DFT (r2SCAN) run on amorphous SiO2/largely crystalline HfO2 with an oxide layer of 75% Pm and 25% Sn (remark: a learned potential made the glass) finished: threshold voltage shift ΔVth = -0.425 V, additional thickness = 2.654 Å, formation energy per cation from the crystalline oxide = -0.037 eV
r2SCAN+rVV10 with HSE06 band edges run on MnAl(001) deposited on Cu2CdSnS4(001) (remark: this method failed a lab check: a barrier's change between two metals on one substrate) finished: φBn = 0.35 eV, φBp = 0.72 eV
r2SCAN+rVV10 with HSE06 band edges run on Sr2Ge(001) grown on SiO2(101) (P41212) finished: valence band lineup (Sr2Ge measured from SiO2) = 5.73 eV, conduction band lineup (Sr2Ge measured from SiO2) = -1.05 eV
r2SCAN+rVV10 run on Fe(110) on HfO2(100) (polar orthorhombic hafnia structure) (remark: this method failed a lab check: a work of adhesion's change between two substrates) finished: W_sep = 1.87 J m⁻², work of adhesion (capped at twice the metal surface energy) = 1.87 J m⁻², Young contact angle θY = 110 °
HSE06+SOC run on AlxGa1−xN (x = 0.75)–In0.0625Al0.375Ga0.5625N heterointerface, pseudomorphic on AlN(0001) finished: conduction band lineup (In0.0625Al0.375Ga0.5625N measured from Al0.75Ga0.25N) = -0.736 eV, computed band gap of Al0.75Ga0.25N = 5.042 eV, computed band gap of In0.0625Al0.375Ga0.5625N = 3.745 eV
r2SCAN+rVV10 run on P21/c As2S3(010) on Fm-3m SrSe(100) finished: W_sep = 0.42 J m⁻², shortest interatomic distance across the interface = 3.05 Å, interface dipole potential = 0.52 eV
r2SCAN+rVV10 run on cubic ZrO2(111) (distorted by relaxation)/TaC(100) junction (remark: this method missed its lab check) finished: optical dielectric constant of the film along the surface normal = 5.22
r2SCAN+rVV10 run on Im-3m Ra(111) on R-3m Bi2Te2Se(0001) (remark: this method failed a lab check: work of separation) finished: W_sep = 0.83 J m⁻²
r2SCAN+rVV10 with HSE06 band edges run on HfSeS/MoxW1−xSe2 (x = 0.25) vdW heterojunction finished: conduction band lineup (HfSeS measured from Mo0.25W0.75Se2) = -1.096 eV
r2SCAN with HSE06 band edges run on Zr2Rh/H-terminated diamond(111) Schottky contact (remark: this method failed its lab check) finished: φBn = 4.11 eV, φBp = 1.18 eV
DFT (r2SCAN) run on ErSi on Si(001), with segregated Se finished: specific interfacial energy = 0.67 J m⁻²
r2SCAN+rVV10 with HSE06 band edges run on PbSe(110) grown on La2TiO5(001) finished: valence band lineup (PbSe measured from La2TiO5) = 2.55 eV